Relaxed structures from a DFT study of the P vacancy at the In core of the perfect 60° dislocation in InP (F-43m)

They can include metastable forms and reference structures, such as a clean host or a free molecule. Learned potentials proposed many of the starting structures, and made any amorphous part.

The defect in the dipole's cell (In288P287, net moment 1 μB), relaxed in r2SCAN:
575
Lattice="19.6787 -20.5315 -0.9592 23.5939 20.5315 0.4259 0 0 16.707" pbc="T T T"
P 23.943 -3.842 -0.062
In 19.055 -2.977 -0.068
In 26.354 -2.977 -0.058
P 16.713 -3.884 0.037
P 21.716 -7.254 0.122
P 29.093 -7.183 0.135
In 24.121 -6.403 0.09
P 31.584 -3.557 0.08
P 21.5 -17.533 0.208
In 23.962 -16.657 0.201
P 24.132 -14.089 0.222
In 26.58 -13.256 0.228
P 26.642 -10.668 0.19
In 21.776 -9.815 0.198
In 29.078 -9.798 0.217
In 16.905 -6.424 0.205
In 31.518 -6.213 0.189
P 11.421 -0.627 0.235
In 16.773 -16.683 0.269
P 16.938 -14.13 0.333
In 19.335 -13.243 0.259
P 19.376 -10.686 0.258
In 14.606 -9.862 0.394
P 14.548 -7.329 0.406
In 34.212 -2.895 0.385
P 12.225 -10.737 0.53
In 12.064 -3.08 0.452
In 9.829 -6.61 0.64
P 42.129 -0.468 0.58
In 37.474 0.423 0.599
P 35.015 -0.429 0.65
P 7.412 -7.321 0.768
P 9.804 -4.123 0.8
P 37.964 2.951 0.772
In 33.022 4.005 0.806
In 5.355 -2.93 0.929
In 35.818 7.27 0.877
P 33.397 6.522 0.981
P 6.037 -0.444 1.137
In 1.31 0.464 1.103
In 31.495 1.078 1.112
In 31.019 10.697 1.106
In 8.57 0.387 1.161
P 9.211 2.901 1.192
In 28.653 7.369 1.16
P 28.622 9.888 1.224
In 11.797 3.607 1.278
P 11.774 6.254 1.256
P 26.316 6.426 1.328
In 14.19 7.208 1.323
P 14.21 9.824 1.257
P 21.489 9.811 1.347
In 16.646 10.67 1.326
In 23.886 10.692 1.315
P 23.952 13.248 1.346
P 16.726 13.254 1.322
In 26.345 14.153 1.299
P 16.868 2.955 1.448
In 26.485 3.884 1.352
P 19.122 6.387 1.39
In 21.524 7.249 1.38
In 19.172 14.091 1.364
P 19.397 16.654 1.424
P 26.543 16.701 1.391
In 21.856 17.544 1.433
P 14.927 -0.555 1.465
P 24.145 2.961 1.489
In 19.277 3.822 1.482
In 17.268 0.403 1.632
P 22.169 -0.461 1.732
P 29.417 -0.292 1.719
In 24.534 0.423 1.729
P 20.287 -3.849 2.04
In 22.669 -2.988 2
P 27.714 -3.754 2.063
In 15.504 -3.005 2.107
In 30.151 -2.798 2.094
P 25.39 -7.226 2.188
In 20.489 -6.401 2.203
In 27.814 -6.344 2.204
P 17.908 -17.573 2.343
In 20.333 -16.661 2.301
P 20.515 -14.102 2.341
In 22.934 -13.229 2.309
P 22.994 -10.661 2.287
P 30.278 -10.723 2.316
In 18.183 -9.824 2.349
In 25.417 -9.805 2.27
P 18.11 -7.277 2.293
P 32.73 -7.16 2.299
In 15.786 -13.238 2.426
In 35.202 -6.387 2.447
P 15.799 -10.699 2.469
In 13.364 -6.479 2.507
P 13.224 -3.959 2.518
P 35.384 -3.809 2.492
In 11.05 -9.907 2.634
In 37.9 -2.998 2.556
In 33.863 0.756 2.649
P 11.017 -7.4 2.709
P 38.547 -0.491 2.691
In 41 0.427 2.674
In 36.796 3.937 2.806
In 6.286 -6.435 2.875
In 8.775 -3.171 2.917
P 34.349 3.247 2.866
P 6.373 -3.902 2.999
P 36.987 6.454 2.953
In 32.297 7.38 3.095
P 2.442 -0.43 3.186
In 4.912 0.464 3.221
P 5.471 2.995 3.247
P 32.217 9.889 3.177
P 9.525 -0.73 3.281
In 7.985 3.797 3.276
P 8.102 6.383 3.28
P 29.879 6.601 3.254
In 10.569 7.186 3.331
In 13.005 10.746 3.329
In 27.442 10.734 3.319
In 13.562 0.258 3.43
P 13.143 2.841 3.39
P 15.456 6.368 3.429
In 25.114 7.281 3.416
P 17.865 9.807 3.421
P 25.07 9.83 3.401
In 20.285 10.663 3.437
P 20.365 13.228 3.449
P 27.482 13.269 3.378
In 22.781 14.11 3.443
P 27.585 2.972 3.493
In 15.562 3.78 3.505
P 22.74 6.395 3.476
In 17.879 7.231 3.469
P 23.008 16.666 3.513
In 25.429 17.587 3.492
P 20.535 2.967 3.59
In 22.916 3.842 3.559
In 29.733 4.159 3.566
P 18.547 -0.457 3.765
P 25.794 -0.458 3.841
In 20.919 0.422 3.783
In 28.14 0.472 3.77
P 23.943 -3.844 4.113
In 19.056 -2.975 4.108
In 26.354 -2.981 4.116
P 16.715 -3.88 4.214
P 21.715 -7.256 4.297
P 29.092 -7.183 4.308
In 24.122 -6.406 4.264
P 31.571 -3.555 4.25
P 21.5 -17.535 4.381
In 16.726 -16.685 4.412
In 23.961 -16.657 4.376
P 24.131 -14.09 4.396
In 26.579 -13.256 4.402
In 19.327 -13.246 4.431
P 19.373 -10.688 4.432
P 26.642 -10.668 4.365
In 21.773 -9.817 4.372
In 29.077 -9.799 4.389
In 16.91 -6.418 4.381
In 31.517 -6.214 4.357
P 11.422 -0.63 4.412
P 16.927 -14.132 4.503
In 14.623 -9.844 4.572
P 14.553 -7.316 4.583
In 12.064 -3.083 4.628
In 34.18 -2.855 4.552
P 12.242 -10.704 4.71
P 42.133 -0.471 4.749
P 34.853 -0.335 4.738
In 37.371 0.451 4.736
In 9.83 -6.613 4.817
P 7.413 -7.328 4.943
P 37.892 2.975 4.88
P 9.804 -4.126 4.976
In 5.356 -2.931 5.108
In 33.458 4.089 5.093
In 35.856 7.314 5.066
P 33.436 6.589 5.191
P 6.037 -0.445 5.314
In 8.57 0.387 5.338
In 1.312 0.462 5.276
In 31.026 10.689 5.287
P 9.212 2.901 5.369
P 31.121 3.178 5.357
P 11.775 6.255 5.432
In 28.654 7.375 5.395
P 14.21 9.825 5.433
P 28.623 9.891 5.397
In 11.8 3.607 5.456
P 26.316 6.421 5.504
In 14.192 7.208 5.5
P 21.49 9.808 5.527
In 16.648 10.669 5.503
In 23.887 10.69 5.498
P 23.953 13.246 5.526
P 16.728 13.254 5.496
In 19.175 14.089 5.541
In 26.345 14.151 5.481
P 14.926 -0.554 5.643
P 16.869 2.955 5.626
In 26.425 3.878 5.612
P 19.123 6.386 5.568
In 21.525 7.247 5.565
P 19.4 16.651 5.598
P 26.544 16.7 5.57
In 21.858 17.54 5.608
P 24.098 2.949 5.676
In 19.278 3.821 5.662
In 17.268 0.402 5.811
P 22.172 -0.466 5.902
P 29.307 -0.441 5.921
In 24.539 0.414 5.893
P 20.287 -3.851 6.216
P 27.681 -3.81 6.243
In 22.669 -2.993 6.177
In 15.504 -3.004 6.284
In 30.126 -2.915 6.292
In 31.398 0.82 6.279
In 25.409 -9.822 6.446
P 25.373 -7.247 6.365
In 20.49 -6.402 6.38
In 27.796 -6.386 6.382
P 17.883 -17.565 6.49
In 20.316 -16.663 6.462
P 20.508 -14.105 6.514
In 22.928 -13.236 6.483
P 22.986 -10.669 6.462
P 30.277 -10.722 6.491
In 18.188 -9.823 6.526
P 18.111 -7.276 6.469
P 32.73 -7.157 6.47
In 15.799 -13.234 6.607
P 15.805 -10.696 6.647
In 35.2 -6.374 6.61
P 35.384 -3.79 6.64
In 13.365 -6.476 6.686
P 13.224 -3.956 6.696
In 37.902 -2.983 6.721
In 11.054 -9.902 6.819
P 38.516 -0.466 6.809
In 40.981 0.434 6.822
P 11.017 -7.396 6.889
In 34.055 0.685 6.973
In 36.932 3.922 7.035
In 6.289 -6.44 7.052
In 8.776 -3.173 7.094
P 37.006 6.448 7.137
P 6.374 -3.906 7.176
P 34.537 3.169 7.167
In 32.261 7.386 7.302
P 2.442 -0.431 7.361
In 4.912 0.465 7.397
P 5.468 2.996 7.422
P 32.221 9.895 7.362
P 9.525 -0.731 7.458
In 7.983 3.797 7.452
In 29.918 4.062 7.464
P 8.101 6.383 7.455
P 29.869 6.568 7.459
In 10.568 7.187 7.506
In 13.005 10.748 7.504
In 27.449 10.725 7.51
In 13.561 0.259 7.607
P 13.147 2.842 7.568
P 15.458 6.368 7.606
In 17.882 7.229 7.649
In 25.122 7.277 7.606
P 17.867 9.806 7.597
P 25.073 9.826 7.581
In 20.287 10.661 7.617
P 20.366 13.227 7.627
P 27.485 13.262 7.556
In 22.782 14.108 7.622
P 27.653 3.006 7.682
In 15.568 3.781 7.686
P 22.745 6.39 7.657
P 23.008 16.665 7.69
In 25.429 17.586 7.67
P 20.527 2.962 7.776
In 22.905 3.836 7.765
P 18.551 -0.458 7.941
P 25.755 -0.482 8.023
In 20.926 0.418 7.959
In 28.069 0.485 7.972
P 23.936 -3.852 8.292
In 19.056 -2.976 8.285
In 26.349 -3.001 8.299
In 24.118 -6.413 8.443
P 16.715 -3.88 8.391
P 31.578 -3.577 8.441
P 21.485 -17.53 8.549
In 23.952 -16.659 8.548
P 26.639 -10.673 8.542
P 21.712 -7.258 8.475
P 29.09 -7.195 8.488
In 31.519 -6.233 8.541
In 16.794 -16.68 8.611
P 24.127 -14.092 8.572
In 26.576 -13.26 8.579
In 19.337 -13.242 8.611
P 19.376 -10.686 8.611
In 21.775 -9.819 8.55
In 29.076 -9.808 8.568
In 16.91 -6.418 8.558
P 11.421 -0.628 8.589
P 16.942 -14.127 8.686
In 14.624 -9.846 8.749
In 34.208 -2.9 8.736
P 14.554 -7.317 8.76
In 12.064 -3.081 8.807
P 12.245 -10.711 8.889
P 42.119 -0.459 8.906
In 37.483 0.433 8.941
In 9.829 -6.612 8.996
P 35.023 -0.427 8.999
P 7.413 -7.329 9.124
P 37.99 2.957 9.107
P 9.804 -4.124 9.155
In 35.858 7.305 9.243
In 5.355 -2.93 9.281
In 33.444 4.066 9.296
In 1.303 0.467 9.443
P 33.442 6.571 9.366
P 6.036 -0.445 9.49
In 8.57 0.386 9.514
P 9.21 2.901 9.545
P 31.092 3.194 9.524
In 31.021 10.688 9.471
In 11.797 3.607 9.631
P 11.774 6.255 9.608
In 28.669 7.348 9.576
P 14.209 9.826 9.607
P 28.625 9.872 9.584
P 19.129 6.385 9.748
P 26.323 6.414 9.689
In 14.19 7.208 9.676
In 21.534 7.244 9.747
P 21.494 9.806 9.706
In 16.645 10.674 9.674
In 23.892 10.685 9.68
P 23.954 13.243 9.704
P 16.724 13.261 9.662
In 19.17 14.097 9.711
In 26.348 14.146 9.659
P 26.544 16.696 9.747
P 14.928 -0.553 9.82
P 16.879 2.957 9.809
In 26.472 3.87 9.785
P 19.395 16.662 9.767
In 21.855 17.549 9.781
P 24.13 2.954 9.862
In 19.292 3.821 9.856
In 17.27 0.404 9.987
P 22.17 -0.466 10.083
P 29.324 -0.431 10.085
In 24.536 0.417 10.085
P 20.285 -3.851 10.394
P 27.681 -3.812 10.423
In 22.667 -2.993 10.355
In 31.441 0.825 10.357
P 25.373 -7.248 10.544
In 15.505 -3.003 10.461
In 30.122 -2.906 10.468
P 22.987 -10.669 10.641
In 25.41 -9.822 10.625
P 18.111 -7.276 10.647
In 20.489 -6.402 10.558
In 27.796 -6.388 10.56
P 17.914 -17.566 10.698
In 20.337 -16.661 10.653
P 20.515 -14.102 10.695
In 22.933 -13.234 10.663
P 30.275 -10.728 10.67
In 18.189 -9.823 10.704
P 32.73 -7.169 10.653
In 15.8 -13.235 10.787
P 15.807 -10.697 10.825
In 35.203 -6.399 10.793
P 35.393 -3.822 10.832
In 13.366 -6.477 10.863
P 13.225 -3.956 10.873
In 37.908 -2.997 10.906
In 11.052 -9.906 10.994
P 38.58 -0.492 11.019
In 41.024 0.433 11.015
P 11.018 -7.399 11.065
In 34.065 0.663 11.127
In 6.285 -6.433 11.227
In 36.945 3.92 11.216
In 8.775 -3.171 11.271
P 34.56 3.148 11.349
P 37.008 6.447 11.316
P 6.372 -3.901 11.352
P 2.434 -0.425 11.531
In 32.27 7.369 11.483
P 32.224 9.883 11.537
P 9.525 -0.729 11.635
In 4.907 0.465 11.57
P 5.463 2.996 11.595
In 7.98 3.795 11.626
P 8.099 6.381 11.632
P 29.883 6.542 11.644
P 13.143 2.842 11.743
In 29.951 4.03 11.673
In 10.566 7.183 11.683
In 13.004 10.739 11.682
In 27.455 10.715 11.69
P 27.485 13.255 11.736
In 13.561 0.259 11.783
P 15.456 6.37 11.782
P 22.755 6.388 11.84
In 17.88 7.233 11.822
In 25.135 7.267 11.788
P 17.863 9.811 11.77
P 25.078 9.819 11.762
In 20.284 10.667 11.789
P 20.362 13.234 11.798
In 22.779 14.114 11.794
In 25.427 17.591 11.842
P 27.677 2.995 11.875
In 15.562 3.781 11.859
P 23.005 16.672 11.862
P 20.569 2.974 11.965
In 22.966 3.835 11.967
P 18.55 -0.454 12.117
In 20.923 0.425 12.135
P 25.778 -0.474 12.199
In 28.108 0.479 12.16
P 23.937 -3.85 12.468
In 19.058 -2.973 12.463
In 26.348 -2.994 12.478
In 24.118 -6.41 12.62
P 16.716 -3.879 12.568
P 31.575 -3.581 12.614
P 21.501 -17.532 12.736
In 23.962 -16.658 12.73
P 26.64 -10.673 12.72
In 21.774 -9.818 12.729
In 29.076 -9.808 12.746
P 21.712 -7.258 12.653
P 29.089 -7.195 12.666
In 16.91 -6.417 12.735
In 31.516 -6.233 12.719
In 16.781 -16.683 12.801
P 24.131 -14.091 12.751
In 26.579 -13.26 12.757
In 19.337 -13.243 12.79
P 19.375 -10.687 12.79
P 11.421 -0.627 12.766
P 16.941 -14.129 12.865
In 14.624 -9.848 12.925
P 14.554 -7.318 12.937
In 34.199 -2.918 12.914
In 12.064 -3.08 12.983
P 12.246 -10.714 13.063
P 35.044 -0.455 13.144
P 42.138 -0.466 13.102
In 37.5 0.434 13.116
In 9.829 -6.611 13.171
P 7.412 -7.321 13.295
P 9.805 -4.124 13.33
P 37.969 2.961 13.308
In 35.842 7.3 13.418
In 5.353 -2.928 13.459
In 33.457 4.033 13.468
In 1.315 0.465 13.629
P 33.436 6.552 13.554
In 31.016 10.697 13.632
P 6.031 -0.442 13.666
In 8.566 0.387 13.691
P 9.208 2.901 13.721
P 31.11 3.193 13.769
In 11.795 3.607 13.808
P 11.773 6.254 13.786
In 28.689 7.321 13.757
P 14.208 9.824 13.788
P 28.633 9.854 13.764
In 23.887 10.692 13.847
P 16.726 13.251 13.847
In 26.345 14.154 13.83
P 19.123 6.389 13.92
P 26.339 6.405 13.874
In 14.189 7.207 13.853
In 21.527 7.25 13.916
P 21.489 9.812 13.878
In 16.646 10.668 13.854
P 23.951 13.25 13.876
In 19.172 14.091 13.892
P 26.541 16.703 13.921
P 14.928 -0.553 13.996
P 16.871 2.957 13.979
In 19.28 3.823 14.016
In 26.619 3.869 14.033
P 19.401 16.654 13.951
In 21.858 17.546 13.96
P 24.231 2.98 14.07
In 17.27 0.404 14.164
In 24.537 0.433 14.246
P 22.173 -0.456 14.254
P 29.325 -0.426 14.28
In 22.672 -2.984 14.532
P 20.289 -3.846 14.571
P 27.683 -3.806 14.599
In 15.506 -3.002 14.638
In 30.124 -2.887 14.638
P 25.374 -7.246 14.72
In 20.49 -6.399 14.735
In 27.796 -6.381 14.737
In 31.404 0.864 14.739
In 20.337 -16.662 14.832
In 22.933 -13.234 14.84
P 22.988 -10.668 14.818
P 30.276 -10.724 14.849
In 25.41 -9.82 14.801
P 18.111 -7.276 14.824
P 32.729 -7.163 14.833
P 17.914 -17.57 14.879
P 20.515 -14.104 14.873
In 18.185 -9.824 14.882
In 15.793 -13.24 14.963
P 15.802 -10.701 15.003
In 13.367 -6.474 15.039
In 35.203 -6.397 14.974
P 13.225 -3.954 15.05
P 35.394 -3.821 15.013
In 37.907 -2.996 15.084
In 11.058 -9.898 15.165
P 11.02 -7.393 15.241
P 38.57 -0.49 15.208
In 41.018 0.43 15.198
In 34.123 0.637 15.263
In 6.286 -6.435 15.403
In 8.775 -3.171 15.446
In 36.895 3.915 15.418
P 6.372 -3.901 15.528
P 36.999 6.44 15.489
P 34.501 3.137 15.569
In 32.24 7.419 15.643
P 2.439 -0.427 15.717
P 32.223 9.921 15.705
P 9.524 -0.729 15.81
In 4.91 0.465 15.752
P 5.469 2.996 15.777
In 7.983 3.797 15.806
P 8.101 6.383 15.811
P 29.891 6.508 15.834
In 27.45 10.729 15.848
P 13.142 2.842 15.919
In 10.567 7.186 15.862
In 25.121 7.281 15.944
P 25.073 9.831 15.93
In 13.004 10.744 15.861
P 27.483 13.266 15.905
In 13.561 0.259 15.959
In 15.561 3.781 16.034
P 15.455 6.369 15.958
P 22.745 6.392 16.007
In 17.878 7.232 15.998
P 17.864 9.808 15.95
In 20.283 10.665 15.966
P 20.363 13.231 15.979
In 22.779 14.112 15.972
P 23.006 16.669 16.043
In 25.427 17.59 16.022
P 20.54 2.967 16.122
P 27.917 3.031 16.129
In 22.923 3.836 16.098
In 30.315 3.992 16.111
P 18.551 -0.458 16.295
In 20.925 0.422 16.311
In 28.07 0.463 16.337
P 25.742 -0.464 16.37
